1. CuInP2Se6 monolayer, CuInP2S6 structure type, Pup state at a biaxial strain of +4%, relaxed from a polar geometry: r²SCAN+rVV10 (remark: this method missed its lab check) height of the mobile cation above the layer's middle 1.313 Å